{"compound": "ordered In1.5Al0.5SbTe3", "space_group": "C2/m", "method": "DFT (LDA)", "formation energy referenced to the R-3m phases of InSbTe2 and InAlTe2 [meV/atom]": 11.31}